Computed values

CuCo3 (space group R-3m), (11-20) slab, 6.1 Å slab; r2SCAN; electron work function 4.51 eV
CaMnOS (space group Cmc21), (100) surface, 7.5 Å film; r2SCAN (remark: not the ground state; doubtful: the cells may differ in a second way, such as a distortion that only some of them made, so their differences needn't come from the stated change); ionization potential 3.81 eV
GaNiCoTi (space group F-43m); AM05; density of states within about 0.2 eV of the Fermi energy 0.922 states/eV per atom; mean Fermi speed 2.504 10⁵ m/s; maximum local spin moment 0.000 μB
Sn8Ge7Si (space group P1), Pb substituting for Sn (site 3 of 8), 1 in 16; vdW-DF-cx (remark: doubtful: it includes the strain energy of another functional's geometry); substitution energy E_sub 0.66 eV